{"compound": "substitutional Cl at the O site in amorphous InGaZnO4", "system": "O site originally coordinated by Zn (1.96 Å) and two In (2.03 and 2.08 Å)", "method": "DFT (r2SCAN)", "remark": "a learned potential made the glass; not checked against measurements; one site in one model", "reaction energy Er for occupying the vacant O site from ½Cl2 (charge state going from 0 to +1, electron chemical potential at the CBM, negative if downhill) [eV]": -2.17, "reaction energy Er for occupying the vacant O site from ½Cl2 (charge state going from +2 to +1, electron chemical potential at the CBM, negative if downhill) [eV]": -2.02}